Calculated properties

1. amorphous Si3N4, Ir on Si's site, mean over sites: HSE06 hybrid DFT (remark: this method missed its lab check in oxides; a learned potential made the glass; often inside a band) Et − EV, vertical transition 0 → +1 0.03 eV, vertical defect level below Ec, charge state 0 to +1 4.17 eV, Et − EV, vertical transition -2 → -3 4.33 eV, vertical defect level below Ec, charge state -2 to -3 -0.03 eV
2. indium-gallium-zinc-oxygen glass (14.3 at.% In, 14.3 at.% Ga, 14.3 at.% Zn and 57.1 at.% O), In_Ga center, mean value for the sites sampled: HSE06 hybrid DFT (remark: this method missed its lab check; a learned potential made the glass; only 2 of 6 sites gave a value) Et − EV, vertical transition -2 → -1 2.04 eV, vertical defect level below Ec, charge state -2 to -1 0.69 eV
3. silicon-nitrogen-oxygen glass (40 at.% Si, 40 at.% N and 20 at.% O), H_O center, mean value for the sites sampled: HSE06 hybrid DFT (remark: this method missed its lab check in oxides; a learned potential made the glass) Et − EV, vertical transition 0 → +1 0.73 eV, vertical defect level below Ec, charge state 0 to +1 4.09 eV, Et − EV, vertical transition 0 → -1 4.45 eV, vertical defect level below Ec, charge state 0 to -1 0.36 eV
4. tantalum-oxygen glass (28.6 at.% Ta and 71.4 at.% O), Tiᵢ center, mean value for the sites sampled: HSE06 hybrid DFT (remark: this method missed its lab check; a learned potential made the glass) Et − EV, vertical transition +4 → +3 3.95 eV, vertical defect level below Ec, charge state +4 to +3 0.94 eV, Et − EV, vertical transition +3 → +4 1.42 eV, vertical defect level below Ec, charge state +3 to +4 3.46 eV, Et − EV, vertical transition +2 → +3 2.64 eV, vertical defect level below Ec, charge state +2 to +3 2.25 eV